DFT results

Task: estimate the LAK on r2SCAN geometries result for an O atom (bonded to 3 In and 1 Ga; 2.94 Å from the defect) at interstitial H (charge -1; as H on metal; nearest metals Ga at 1.6 Å, In at 1.9 Å, Ga at 2.7 Å, Zn at 3.1 Å and Ga at 3.2 Å) in In-Ga-Zn oxide (amorphous, 2:2:1 metal atomic ratio) (remark: such values missed their lab check; a learned potential made the glass; usually not the lowest form at this charge; the sign means little, as η is near 1).
Answer: C_Q(¹⁷O) 2.84 MHz

Q: What does transition-state theory on rev-vdW-DF2//r2SCAN+rVV10 give for the reaction Si-H* + Mo(cht)(CO)3 → Si-Mo(CO)3(cht·H)* (Mo(cht)(CO)3 = tricarbonyl(cycloheptatriene)molybdenum) on dimerized Si(100)-(2×1) surface saturated with one H atom per dimer atom (A = 1.18 nm², P = 10 Pa) (remark: this method missed its lab check on sticking probabilities; the product can fall back, so it assumes a further step that takes 1 s)?
A: The log10 of the net rate per site in s⁻¹ at 150 °C, ignoring competing reactions is -13.7, the log10 of the net rate per site in s⁻¹ at 250 °C, ignoring competing reactions is -13.9, the log10 of the net rate per site in s⁻¹ at 350 °C, ignoring competing reactions is -14.0 and the log10 of the net rate per site in s⁻¹ at 450 °C, ignoring competing reactions is -14.1.

Task: estimate the HISS result for a single H2O inserted into amorphous In-Ga-Zn oxide (1:1:4 cation ratio) as an intact molecule or an OH pair (at a site beside a void where it rests at charge 0 as two hydroxyls, with O bonded to Zn at 2.06 Å, Zn at 2.07 Å, Zn at 2.14 Å, and O bonded to Ga at 2.02 Å, Zn at 2.03 Å, Zn at 2.24 Å, Fermi level at the conduction band minimum, against water vapour) (remark: a learned potential made the glass; not checked against measurements, and a related check on crystals missed; without dispersion; one site in one model).
Answer: formation energy in charge state 0 -1.11 eV

Task: estimate the HSE06 on r2SCAN geometries result for a Zn atom (bonded to 4 O; to 5 O without the defect; 2.50 Å from the defect) at an O vacancy (charge 0; the missing O was bonded to 1 In, 2 Ga and 1 Zn; nearest metals Ga at 1.6 Å, In at 2.1 Å, Ga at 2.2 Å, Zn at 2.5 Å and Ga at 2.9 Å) in low-density amorphous structure of InGaZnO4 at 4.75 grams per cubic centimetre (remark: such values missed their lab check; a learned potential made the glass).
Answer: ⁶⁷Zn quadrupole coupling C_Q (eQV_zz/h) -24.5 MHz

Q: What does r2SCAN+rVV10 give for the reaction Si-Si + HF → Si-F + H-Si of one molecule with one Si-Si bond in amorphous Si40C44H60 (SiC:H, [H] = 42 at.%) (one typical site, d(Si–Si) = 2.48 Å, attacked Si bound to 3 C + 1 Si, leaving Si to 3 C + 1 Si, ∠(attacked–leaving–neighbor) = 99°, 107°, 110°) (remark: this method missed its lab check on reaction energies; the glass is a bond-switching model)?
A: The change in Gibbs free energy on reaction at 1 bar per gaseous species and 25 °C is 0.59 eV, the change in Gibbs free energy on reaction at 1 bar per gaseous species and 400 °C is 1.21 eV and the change in Gibbs free energy on reaction at 1 bar per gaseous species and 900 °C is 2.02 eV.

Q: What does r2SCAN+rVV10 give for the reaction Hf(NMe2)4 → HfC8H24N4(H)* (in which the surface's O-H bond parts, with what it took from the surface in brackets; Hf(NMe2)4 = tetrakis(dimethylamido)hafnium) at a full inhibitor layer of methanesulfonic acid (bound by MeSO3H + OH* → CH3SO3* + H2O; 4.2 per nm²) on amorphous HfO2 with 6.7 OH per nm² (1.19 nm² cell) (remark: not checked against measurements; a product has no bond to the surface, and might desorb; one patch of a glass that a learned potential made; other bonds change too)?
A: The reaction energy before product desorption, relative to the separated reactants is -0.61 eV.

Task: estimate the r2SCAN ΔSCF on HSE06 geometries result for a Si atom (bonded to 4 O at 1.59 to 1.64 Å; 2.2 Å from the defect's centre; 3.0 Å into the amorphous SiO2 from the interface) at interstitial H (charge +1; 2.2 Å into the amorphous SiO2 from the interface) in a stack of m-phase HfO2(001) on an amorphous SiO2 layer (remark: atoms' shifts narrowly missed their lab check; one small model of the interface; includes a wider rearrangement of the stack; the frozen core made Si's shifts 12% too large in test molecules).
Answer: Si 2p BE shift vs. the same atom without the defect 0.27 eV

Q: What does HSE06//r2SCAN+rVV10 give for a rearranged model of amorphous Al2O3 with OH termination in which fluorine replaces 5.4 OH groups per square nanometer (1.11 nm² slab cell) (remark: a rebuilt layer, which a real surface needn't reach; one patch of a glass that a learned potential made)?
A: The change in the vacuum level from the unmodified surface, with potentials aligned deep in the slab is 1.69 eV.

Q: What does r2SCAN + T-matrix give for the La_Mg defect in MgO (defect charge of +1) (remark: not checked against measurements; the defect's scattering is probably a little low; a weak resonance can come from the cell's size)?
A: The frequency of resonant phonon scattering is 3.7 THz.

Task: estimate the r2SCAN+rVV10 result for SiHMe3 adsorbed on bare cubic TaN(100), distorted (undissociated, 0.65 molecules/nm²) (remark: the thin slab distorts; the surface is metastable, as it has a lower form; at best metastable, as a reacted form is lower in r2SCAN+rVV10).
Answer: surface preparation energy (distortion to the adsorption geometry) 0.07 eV, adsorbate deformation energy 0.08 eV, interaction energy of the deformed adsorbate and surface -1.01 eV and nonlocal dispersion contribution to the adsorption energy -0.43 eV

Task: estimate the a collision-limit estimate on ωB97M(2)//PBE0-D3(BJ) result for the gas-phase reaction Co(triaz)2 → Co(triaz) + triaz (triaz: 1,3-diisopropyltriazenido) (remark: not checked against measurements; a ground state's spin is unsure).
Answer: upper-limit estimate of log10(k∞ / s⁻¹) at T = 200 °C -21.5, upper-limit estimate of log10(k∞ / s⁻¹) at T = 300 °C -14.3 and upper-limit estimate of log10(k∞ / s⁻¹) at T = 400 °C -9.2

Task: estimate the r²SCAN result for Ni substituting for Si at the Σ11 (113)[1-10] symmetric tilt grain boundary in fluorite CoSi2 (substituting on the most open Si site, one solute atom per 0.94 nm²) (remark: not checked against measurements).
Answer: solute binding energy relative to a substitutional site in bulk CoSi2, negative if bound -0.52 eV

Task: estimate the PBE0-D4//rev-vdW-DF2 result for Sn(C14H22N2) as a crystalline solid (molecular crystal, space group Cmcm, 2 formula units per primitive cell) (remark: the same calculation in rev-vdW-DF2 missed its lab check on differences between like compounds; melting and decomposition are ignored; this method overstates metal-organics' vapor pressures, on average over tenfold).
Answer: log₁₀(P_sat/Pa) at 25 °C -4.4, log₁₀(P_sat/Pa) at 100 °C -0.4, log₁₀(P_sat/Pa) at 150 °C 1.4, log₁₀(P_sat/Pa) at 200 °C 2.9 and T_sub at a vapor pressure of 1 Torr 445 K

Q: What does ωB97M-V/SMD//B3LYP-D4 give for Cl⁻-mediated splitting of WO2(OH)-OWO2OH (WO3 model cluster) at its W–O bond under aqueous conditions (extra explicit waters: 3, etchant: 1 M, path: new group binds to the metal first) (remark: this method missed its lab check; includes the metal's uptake of water; the metal may hold too few waters; forms with a further bridge, which can be much lower, were left out)?
A: The ΔE_elec of the reactant complex vs. separated reactants is -84.2 kJ mol⁻¹, the TS1 electronic energy relative to the free reactants (W-Cl bond forms) is -72.6 kJ mol⁻¹, the electronic energy of the first intermediate (bond intact, new non-water ligand on the metal) relative to the separated reactants is -113.2 kJ mol⁻¹, the electronic energy of TS2 (H transfer) relative to the separated reactants is -66.5 kJ mol⁻¹, the electronic energy of the second intermediate (bond intact, new non-water ligand on the metal) relative to separated reactants is -76.9 kJ mol⁻¹ and the ΔEel of the W–O bond-breaking transition state TS3 vs. separated reactants is -62.1 kJ mol⁻¹.

Q: What does B2GP-PLYP-D3(BJ)//ωB97X-D3(BJ) give for the gas-phase dissociative electron attachment e⁻ + HfCl(NMe2)3 → Hf(NMe2)3⁻ + Cl (remark: not checked against measurements)?
A: The thermodynamic threshold energy at 0 K is 5.51 eV.

Task: estimate the rev-vdW-DF2 result for solid Al(iPr-amd)3 (molecular crystal, space group R3, 1 formula unit per primitive cell, hypothetical packing copied from the In analogue, an ordered model of a disordered crystal) (remark: this method missed its lab check on differences between like compounds; this functional's sublimation energies depend on the pseudopotentials).
Answer: static sublimation energy without vibrational contributions 147.1 kJ mol⁻¹, sublimation enthalpy ΔH_sub at 298 K 143.7 kJ mol⁻¹, energy cost of breaking up the lattice into free molecules without geometry relaxation 151.1 kJ mol⁻¹ and molecular relaxation energy (gas-phase minimum minus isolated molecule at its crystal geometry) -3.9 kJ mol⁻¹

Q: What does CCSD(T)//ωB97X-D3(BJ) give for the reaction GaCl(NH3)(g) + e⁻ → Ga(NH3)⁺(g) + Cl(g) + 2e⁻ (remark: not checked against measurements)?
A: The thermodynamic threshold energy at 0 K is 9.73 eV.

Task: estimate the LAK on r2SCAN geometries result for an O atom (bonded to 1 In and 2 Ga; 3.04 Å from the defect) at an O vacancy holding one H (charge +1; as H on metal; the missing O was bonded to 2 In and 1 Ga; nearest metals In at 1.9 Å, In at 2.1 Å, Ga at 2.6 Å, Ga at 3.1 Å and Ga at 3.3 Å) in non-crystalline In-Ga oxide of metal composition In:Ga = 2:1 (remark: such values missed their lab check; a learned potential made the glass).
Answer: C_Q(¹⁷O) 4.92 MHz

Q: What does scalar-relativistic LDA give for the Ca + Ca system (two neutral atoms in free space) (lowest electronic state found, relative to the separated-atom limit) (remark: not checked against measurements)?
A: The pair interaction energy at an interatomic distance of 1.1 Å is 62.04 eV, the pair interaction energy at an interatomic distance of 1.2 Å is 43.06 eV, the pair interaction energy at an interatomic distance of 1.3 Å is 30.18 eV, the pair interaction energy at an interatomic distance of 1.4 Å is 21.22 eV, the pair interaction energy at an interatomic distance of 1.5 Å is 14.96 eV and the pair interaction energy at an interatomic distance of 1.6 Å is 10.62 eV.

Task: estimate the r2SCAN on r2SCAN+rVV10 geometries result for the reaction Si-O + H2O → Si-OH + H-O of one molecule with one Si-O bond in Si32P4O74 supercell representing PSG with Si/P = 8 (for cleavage of one 1.62 Å bond selected for a low transition-state energy, where the attacked Si has 4 O neighbors and the departing O has 2 Si neighbors, with an Si–O–Si angle of 132°) (remark: barely checked against measurements; the glass is a bond-switching model; probably about 0.2 eV too low, to judge by coupled cluster on molecules).
Answer: transition-state energy relative to the gas-phase molecule and pristine glass 0.41 eV and ΔE‡ relative to the molecule's lowest minimum beside the bond 0.84 eV

Q: What does r2SCAN+rVV10 give for SiH3Cl on clean W(110) (undissociated, 0.88 molecules/nm²) (remark: at best metastable, as a reacted form is lower in r2SCAN+rVV10)?
A: The surface preparation energy (distortion to the adsorption geometry) is 0.18 eV, the adsorbate deformation energy is 2.65 eV, the interaction energy of the deformed adsorbate and surface is -6.02 eV, the nonlocal dispersion contribution to the adsorption energy is -0.35 eV, the adsorption-induced change in zero-point energy is -0.05 eV and the maximum harmonic frequency of the adsorbate is 1677 cm⁻¹.

Task: estimate the r2SCAN-D4//ωB97X-D3(BJ) result for the gas-phase dissociation Ag(CNMe) → Ag + CNMe (CNMe: methyl isocyanide) (remark: not checked against measurements).
Answer: D_0 0.46 eV

Q: What does HSE give for O interstitial in an amorphous In-Zn mixed oxide (In:Zn = 5:1 by moles of metal) (at a site where it rests at charge 0 as a peroxide ion, with O bonded to In at 2.19 Å, In at 2.20 Å, In at 2.64 Å, and O bonded to In at 2.13 Å, In at 2.29 Å, Fermi level at the conduction band minimum, against ½O2) (remark: a learned potential made the glass; not checked against measurements, and a related check on crystals missed; one site in one model; includes a lasting rearrangement of the glass)?
A: The formation energy in charge state 0 is 0.72 eV.

Q: What does PBE0-D3(BJ)//ωB97X-D3(BJ) give for the gas-phase ion-pair formation e⁻ + Sn(O)Me → SnO⁻ + CH3⁺ + e⁻ (remark: not checked against measurements)?
A: The thermodynamic threshold energy at 0 K is 9.99 eV.